Q: What does HSE06 hybrid DFT give for interstitial Fe in trigonal Te (space group P3121) (remark: a lower state may be missing; a further charge may be stable; this method missed its lab check)?
A: The q$_{min}$ (lowest stable charge state) is 0.00 e.

Q: What does LAK on r²SCAN geometries give for InGaZnO4 (R3m) with S on 2.78% of the O sites (1.4×10²¹ cm⁻³) (crystal with Ga and Zn in separate layers, periodic array of neutral dopants, site beside 1 Ga and 3 Zn, at the undoped r2SCAN lattice, site symmetry m, no spin-orbit coupling) (remark: the same calculation in HSE06 missed its lab check; another form is close in energy, and other methods may prefer it)?
A: The calculated ΔE$_{g}$ on doping (host-like band edges) is -0.129 eV.